Formula; Space group; Functional; Volume [Å3/atom]
RaHgF₅; Immm; r²SCAN; 22.0
CaRhPtAl₅; Imm2; r²SCAN; 18.0
Ta₅GaAlSn; Fmmm; r²SCAN; 17.4
CaVO3; P-1; r²SCAN+U; 11.9
Rb₂LiTlBr₅; Cmc2₁; r²SCAN+rVV10; 32.6
Mg₂Rh₂Ga; P4/mbm; r²SCAN; 16.4
Cs₂RbBi₂Br₉; P321; r²SCAN+rVV10; 37.5
Mg₂ZrRh₄Ga; P4/mmm; r²SCAN; 15.0
C₁₂H₆N₄O₂S; P1̄; r²SCAN+rVV10; 10.2
Y3MnCo3; C2/m; r²SCAN; 19.6
Nb₂AuC; R3̄m; r²SCAN; 15.0
BaIrV₂O₈; P3̄; r²SCAN; 14.7